{"formula": "CaSe2O5", "sg": "C2/c", "xc": "HSE", "theoretical smallest direct gap [eV]": 5.189, "hole mass (harmonic mean over directions) [m_e]": 3.044}
{"formula": "Zn6Se4TeS", "sg": "C222", "xc": "r²SCAN", "transverse speed of sound in a polycrystal [km/s]": 2.417, "elastic Debye temperature [K]": 283.0}
{"formula": "RbK2P (rubidium potassium phosphide)", "sg": "Fm-3m", "case": "(110) facet, 16.8 Å film", "xc": "HSE", "theoretical smallest direct gap [eV]": 0.857}
{"formula": "SrZn2P2 (strontium zinc phosphide)", "sg": "I4/mmm", "case": "zinc-site copper (Cu_Zn), 1 in 10", "xc": "vdW-DF2", "substitution energy [eV]": 0.39}
{"formula": "Ti4Pt4GeSi3", "sg": "I-42m", "case": "neutral platinum-on-titanium antisite defect (Pt_Ti) (site 2 of 2), 24-atom cell, from the pure elements", "xc": "HSE", "formation energy [eV]": 4.54}
{"formula": "TaSiC2", "sg": "R3m", "case": "neutral Ta vacancy, 28-atom cell", "xc": "GGA-PBEsol", "remark": "doubtful: the average over energy may be far from the value at the Fermi level itself, and can even change the other way", "density of states within about 0.4 eV of the Fermi level [states/eV per atom]": 0.257}
{"formula": "Zr3Nb2Sn3 intermetallic", "sg": "P6_3/mcm", "case": "neutral vacant niobium site (Va_Nb), 32-atom cell, from the pure elements", "xc": "GGA-PBEsol", "formation energy [eV]": 1.64}
{"formula": "NbMoS2Se2", "case": "sulfur-site arsenic (As_S) (next to 1 Mo and 2 Nb) in a sheet, 1 in 12", "xc": "HSEsol", "remark": "doubtful", "work function [eV]": 5.71}
{"formula": "VPt14Ni intermetallic", "sg": "P4/mmm", "case": "neutral hydrogen interstitial (H_i), 32-atom cell", "xc": "r²SCAN", "remark": "doubtful", "density of states within about 0.4 eV of the Fermi level [states/eV per atom]": 1.100, "net spin moment of the cell [μB]": 6.078}
{"formula": "Zr2Sn2S3Se5", "sg": "P3m1", "case": "selenium-site arsenic (As_Se) (site 2 of 5), 1 in 20", "xc": "BEEF-vdW", "substitution energy [eV]": 2.02}
{"formula": "KSnH (potassium tin hydride)", "sg": "P2_1/m", "case": "(010) facet, 13.7 Å film", "xc": "GGA-PBEsol", "electron affinity [eV]": 2.55}
{"formula": "MgTiPdIn intermetallic", "sg": "P4mm", "case": "neutral vacant magnesium site (Va_Mg), 32-atom cell, from the pure elements", "xc": "N12", "remark": "doubtful: it includes the strain energy of another functional's geometry", "formation energy [eV]": 1.57}
{"formula": "MnNi2S6", "sg": "C2/m", "case": "sheet, 2 layers", "xc": "HISS", "theoretical band gap [eV]": 0.55}
{"formula": "Rb2ThPbS4 (rubidium thorium lead sulfide)", "sg": "P2/m", "xc": "GGA-PBEsol", "shear modulus (Hill average) [GPa]": 21.89, "Young's modulus (Hill average) [GPa]": 55.51, "Poisson's ratio (Hill average)": 0.268}
{"formula": "CaNiCN(100) surface", "sg": "P4/nmm", "case": "8.6 Å film", "xc": "TM", "work function [eV]": 2.95}
{"formula": "Mg4Zn3 intermetallic", "sg": "R-3", "case": "magnesium-site copper (Cu_Mg) (next to 8 Mg and 6 Zn), 1 in 16", "xc": "r²SCAN", "density of states within about 0.4 eV of the Fermi level [states/eV per atom]": 0.276}
{"formula": "LiCO2", "sg": "P2_1/c", "case": "neutral vacant oxygen site (Va_O) (site 1 of 2), 32-atom cell, from the pure elements", "xc": "MACE-MPA-0 (machine-learned potential)", "formation energy [eV]": 4.73}
{"formula": "SrPd4Al8", "sg": "C2/m", "case": "neutral Pd-on-Al antisite (10-fold site), 26-atom cell, from the pure elements", "xc": "PET-OMAD-S (machine-learned potential)", "formation energy [eV]": -0.34}
{"formula": "FePt2Zn", "sg": "P4/mmm", "xc": "SevenNet-0 (machine-learned potential)", "volume [Å³ per atom]": 14.5}
{"formula": "Hf2NiAg3 intermetallic", "sg": "P4mm", "case": "(110) facet, 9.7 Å film", "xc": "LDA", "theoretical band gap [eV]": 0.00}
{"formula": "BaSr2In3 intermetallic", "sg": "P4/mmm", "xc": "r²SCAN", "lattice constant a [Å]": 4.119, "lattice constant c [Å]": 12.42, "density [g/cm³]": 5.178, "mean distance to the nearest neighbour [Å]": 3.540, "shortest distance between two atoms [Å]": 3.505}
{"formula": "NiCuS4", "sg": "C2/c", "xc": "PBEsol+DMFT", "largest lasting moment of a d shell in the paramagnet [μB]": 0.273, "largest instantaneous moment of a d shell [μB]": 1.084, "mass enhancement of the quasiparticles": 1.313}
{"formula": "Cd5HgSbSe5", "sg": "R3", "case": "close pair", "xc": "GGA-PBEsol", "interaction energy of the pair (negative for attraction) [eV]": -0.720}
{"formula": "Ir3Rh2", "sg": "I4/mmm", "case": "Cu substituting for Rh, 1 in 10", "xc": "HSEsol", "density of states within about 0.4 eV of the Fermi level [states/eV per atom]": 0.759}
{"formula": "Ba2Cu3BiO6 (barium copper bismuth oxide)", "sg": "P4/mmm", "xc": "r²SCAN", "volume [Å³ per atom]": 15.1}
{"formula": "Mg2CdHgTe4", "sg": "P3m1", "case": "(11-20) surface, 11.4 Å film", "xc": "GGA-PBEsol", "electron affinity [eV]": 3.93}
{"formula": "α-V2O5", "case": "vanadium-site yttrium (Y_V), 1 in 8", "xc": "GGA-PBEsol", "net spin moment of the cell [μB]": 2, "largest spin moment on one atom [μB]": 1.209}
{"formula": "BeZn3SeTe3(010) surface", "sg": "Cm", "case": "4.1 Å film", "xc": "HSE", "surface energy [J/m²]": 0.19}
{"formula": "NiAgF2 (nickel silver fluoride)", "sg": "R-3m", "case": "(11-20) facet, 8.7 Å film", "xc": "AM05", "largest spin moment on one atom [μB]": 1.618}
{"formula": "Sr2NiH5 (strontium nickel hydride)", "sg": "I4mm", "case": "(100) facet, 7.8 Å film", "xc": "r²SCAN", "distance between the film's outermost nuclei [Å]": 7.160, "shortest distance between two atoms [Å]": 1.559}
{"formula": "BaInP (barium indium phosphide)", "sg": "Pnma", "xc": "GGA-PBEsol", "lowest optical phonon at the zone centre (negative if imaginary) [cm⁻¹]": 50.95}
{"formula": "RaI4 (radium iodide)", "sg": "P-1", "xc": "r²SCAN", "hole mass (harmonic mean over directions) [m_e]": 1.002}